DFT results

wurtzite cadmium sulfide, Al-for-Cd substitution, at the chemical-potential limit giving the lowest formation energy, Δμ(Al) = -0.9 eV, Δμ(Cd) = 0 eV (elemental references)
functional: r2SCAN+rVV10 with HSE06 band edges
remark: not checked against measurements
formation energy with Fermi level at valence band top (charge +1): -1.75 eV
formation energy with Fermi level in mid gap: -0.64 eV